{"formula": "Pb2CdSSe2", "sg": "I4mm", "case": "neutral S-on-Cd antisite, 30-atom cell, from the pure elements", "xc": "PET-OMat-S (machine-learned potential)", "E_form [eV]": 2.08}